First-principles data

Calculations on monoclinic C4H4N8 (P21/c, #14) with PET-MAD-S 1.6+D3(BJ) (machine-learned potential) (remark: without LO-TO splitting) yield an ω_max(Γ) of 3320 cm⁻¹.
Calculations on Mg3GaN3 (P63/mmc) with r2SCAN meta-GGA (remark: without LO-TO splitting) yield an ω_max(Γ) of 870 cm⁻¹.